We ran HSE06-D3(BJ)//r2SCAN+rVV10 on the etch step (*O)Si(OH)3 + H2O(g) + H2O(g) → *OH + H2O(g) + Si(OH)4(g) (H2O breaking the last Si-O back bond, with a second H2O as the proton's relay; once the site has reacted with 2 H2O) on amorphous SiO2 with 1.4 free OH per nm² (at the Si that starts bonded to O at 1.62, O at 1.62, O at 1.63 and O at 1.64 Å, whose 1.64 Å bond breaks, 1.45 nm² cell) (remark: one patch of a glass that a learned potential made; one site of one small amorphous model; the surface is metastable, as it has a lower form) and found that its lowest unoccupied orbital energy ε_LUMO of the slab relative to E_vac (post-step, any volatile product removed) is -1.60 eV.
We ran LAK on r2SCAN geometries on an O atom (bonded to 2 In and 1 Ga; 3.86 Å from the defect) at an O vacancy (charge +2; the missing O was bonded to 1 In and 2 Ga; nearest metals Ga at 1.9 Å, Ga at 2.1 Å, In at 2.1 Å, In at 3.3 Å and Ga at 3.5 Å) in amorphous 3:2:1 indium-gallium-zinc oxide (remark: such values missed their lab check; a learned potential made the glass; includes a lasting rearrangement of the glass; the sign means little, as η is near 1) and found that its electric quadrupole coupling constant C_Q of the O-17 nucleus is 5.17 MHz.
When the uncharged aqueous species [Zr(C7H5O3)(OH)3(H2O)2] (distorted octahedral, singlet, ligand bound by 1 carboxyl O, protonated at phenolic O; ligand, in any protonation state: salicylate) is calculated with ωB97M-V/SMD//B3LYP-D4 with no outer waters, the orbital energy of the HOMO is -8.713 eV, the LUMO energy (may be a diffuse state) is 0.492 eV, the implicit solvation energy is -144.2 kJ/mol and the μ is 8.78 D.
We ran r2SCAN+rVV10 on RuCp2 adsorbed on bare Pt(111) (non-dissociative adsorption, θ = 0.94 nm⁻²) (remark: this method missed its lab check; the program warned about an electronic state; partly dissociated, with a bond stretched by over 18%) and found that its adsorption energy, defined as E(adsorbate/surface) − E(surface) − E(free adsorbate) is -2.27 eV.